[SevenNet-0 (machine-learned potential)] FeSi-type PtAl: mean atomic volume = 14.9 Å^3/atom
[HSE06] Nb7Mo (#139), rhenium-for-molybdenum substitution (Re_Mo), on 1 of 4 sublattice sites: density of states within about 0.4 eV of the Fermi energy = 1.031 states/eV per atom
[HSE06] In4P3As (P3m1): calculated energy band gap = 1.05 eV
[optB86b-vdW] D022 NbAl3 (I4/mmm), neutral Nb-on-Al antisite (site 2 of 2), 36-atom cell: density of states within about 0.4 eV of the Fermi energy = 0.295 states/eV per atom
[MACE-MPA-0 (machine-learned potential)] La4InTe3 (#139) (remark: without LO-TO splitting): highest Γ-point phonon frequency = 124 cm⁻¹
[vdW-DF-cx] Mn2Cr3AlS8 (#166), neutral manganese vacancy (V_Mn), 28 atoms per supercell (remark: doubtful: the moment doesn't fit the electron count, so bands are partly filled on this k-mesh): net spin magnetization integrated over the cell = 2.655 Bohr magnetons, largest local magnetic moment (spin contribution) = 4.121 Bohr magnetons
[HSEsol+SOC] WIr2Al8 (#71): density of states within about 0.4 eV of the Fermi energy = 0.203 states/eV per atom
[r²SCAN+D3(BJ)-ATM] Sr3Zn2Sn4 (C2/m), (110) surface, 8.7 Å film: workfunction = 3.20 eV
[LDA] Zr4N (#221): density of states within about 0.4 eV of the Fermi energy = 0.879 states/eV per atom
[HSE06] Hg6SSe5 (#1), iodine-for-selenium substitution (I_Se) (site 5 of 5), on 1 of 10 sublattice sites (remark: doubtful: it includes the strain energy of another functional's geometry): substitutional energy = 0.21 eV
[HSE06] Ta8Pt(100) slab (#139), 14.4 Å thick film: density of states within about 0.2 eV of the Fermi energy = 0.676 states/eV per atom
[PET-OMat-S (machine-learned potential)] ordered ZrSn0.25Si0.25Ge0.5 (#8): isotropic aggregate V_S = 2.925 km/s, Debye characteristic temperature from elastic data = 359.0 K
[LDA] FePbO3 (#148), 2D sheet, 1L nanosheet: density of states within about 0.2 eV of the Fermi energy = 0.688 states/eV per atom, spin polarization around the Fermi energy = -99.99 %, largest local magnetic moment (spin contribution) = 1.705 Bohr magnetons
[r2SCAN] BaPdSn3 (#107), neutral tin vacancy (V_Sn) (8-fold site), 25 atoms per supercell: density of states within about 0.4 eV of the Fermi energy = 0.385 states/eV per atom
[HSE06] CsRhSe2(11-20) slab (#164), 9.7 Å thick film: conduction band minimum below the vacuum level = 2.38 eV
[MS-PBEl] LaIrGe(001) slab (#198), 6.5 Å thick film: workfunction = 3.32 eV
[B3LYP] NaVF4 (P21/c), O substituting for F (site 3 of 4), 1 in 32 (remark: doubtful): calculated largest E_g near the Fermi energy = 2.424 eV
[PBEsol] ScInGaCrO6 (#146): isotropic aggregate V_S = 3.764 km/s, Debye characteristic temperature from elastic data = 566.9 K
[OFR2] mitrofanovite Pt3Te4, iodine-for-tellurium substitution (I_Te) (site 2 of 2), on 1 of 16 sublattice sites: density of states within about 0.4 eV of the Fermi energy = 0.350 states/eV per atom
[r2SCAN] ordered In0.25Al0.75As0.5Sb0.5(11-20) slab (#160), 6.4 Å thick film: calculated energy band gap = 0.50 eV
[PBEsol] Ti2NiAu (#99), manganese-for-nickel substitution (Mn_Ni), on 1 of 8 sublattice sites: substitutional energy = 1.05 eV
[N12-SX] BaMg3(110) slab (#225), 16.5 Å thick film: calculated energy band gap = 0.00 eV
[HSE06] CsGeSbBr6 (P312), (11-20) surface, 10.8 Å film: IP = 6.72 eV
[rMS-RPBEl] CaSb (#189), silicon-for-antimony substitution (Si_Sb) (site 2 of 2), on 1 of 18 sublattice sites (remark: doubtful: it includes the strain energy of another functional's geometry): substitutional energy = 1.78 eV